Calculated properties

Calculations on Co<sub>2</sub>Pt<sub>3</sub>PdNi<sub>2</sub> [Pmm2, no. 25] (-1% isotropic strain within the (100) plane) with PBE yield a density of states within about 0.2 eV of the Fermi energy of 1.413 states/eV per atom, a DOS spin polarization near E<sub>F</sub> of -66.44 %, a largest atomic spin magnetic moment of 1.934 μ_B, an energy difference ΔE with respect to the unstrained lattice of 2.297 meV per atom and a mean biaxial stress (tension positive) of -2.626 GPa.
With PBE, we obtain for Mo<sub>2</sub>Cr<sub>2</sub>CN<sub>3</sub> [P3m1, no. 156] (+0.5% isotropic strain within the (10-10) plane) (remark: doubtful) a density of states within about 0.2 eV of the Fermi energy of 0.490 states/eV per atom, an energy difference ΔE with respect to the unstrained lattice of 1.069 meV per atom and a mean biaxial stress (tension positive) of 3.815 GPa.
Calculations on TaVMoSi<sub>6</sub> [P2, no. 3] (+1.2% isotropic strain within the (001) plane) with r2SCAN yield a density of states within about 0.2 eV of the Fermi energy of 0.395 states/eV per atom.
Calculations on cubic zirconium nitride with LDA yield a density of states within about 0.2 eV of the Fermi energy of 0.317 states/eV per atom.
Calculations on HfZrVO<sub>6</sub> [P3m1, no. 156] with PBEsol yield a density of states within about 0.2 eV of the Fermi energy of 0.307 states/eV per atom, a DOS spin polarization near E<sub>F</sub> of 100 % and a largest atomic spin magnetic moment of 1.064 μ_B.
With rev-vdW-DF2, we obtain for H<sub>2</sub>CoO<sub>2</sub> [P-3m1, no. 164] (+1.6% isotropic strain within the (0001) plane) (remark: doubtful: the average over energy may be far from the value at the Fermi level itself, and can even change the other way) a density of states within about 0.2 eV of the Fermi energy of 0.998 states/eV per atom.
Calculations on C15 Laves phase BaPd2 [Fd-3m] (+2.4% biaxial strain in the (001) plane, other dimensions held) with RPBE (remark: doubtful) yield a density of states within about 0.2 eV of the Fermi energy of 0.271 states/eV per atom.
With LDA, we obtain for ordered PbGe<sub>0.5</sub>Sn<sub>0.5</sub> [P3m1, no. 156] a density of states within about 0.2 eV of the Fermi energy of 0.581 states/eV per atom.
With PBE, we obtain for FeMn<sub>3</sub> [Pm-3m, no. 221] (remark: doubtful) a density of states within about 0.2 eV of the Fermi energy of 1.560 states/eV per atom, a Fermi velocity averaged over the Fermi surface of 2.957 10⁵ m/s, a shear modulus (VRH average) of 145.9 GPa, a Hill-averaged Young's modulus of 373.8 GPa, a c<sub>11</sub> of 408.1 GPa and a c<sub>12</sub> of 222.0 GPa.
Calculations on CsCl-type ruthenium aluminide (under uniaxial strain of +2.4% in the [110] direction, other dimensions fixed) with r2SCAN yield a density of states within about 0.2 eV of the Fermi energy of 0.768 states/eV per atom, a Fermi velocity averaged over the Fermi surface of 5.681 10⁵ m/s, an energy difference ΔE with respect to the unstrained lattice of 8.780 meV per atom and an applied uniaxial stress (σ > 0 for tension) of 8.619 GPa.
Calculations on InAl<sub>2</sub>N<sub>2</sub>As [I-4m2, no. 119] (in the unit cell of GaAl<sub>2</sub>N<sub>2</sub>As) with LDA yield a density of states within about 0.2 eV of the Fermi energy of 0.157 states/eV per atom.
With SCAN, we obtain for Li<sub>2</sub>Au [I4/mcm, no. 140] a density of states within about 0.2 eV of the Fermi energy of 0.282 states/eV per atom.